DFT results

Ho3Au3Sb4 (I-43d, cubic)
functional: HSE06
remark: 4f levels left out
calculated Eg: 0.96 eV

NaLi2CeBi2 (P-3m1, trigonal)
functional: r²SCAN+rVV10
occupied Bi 6p band centre relative to the VBM: -1.83 eV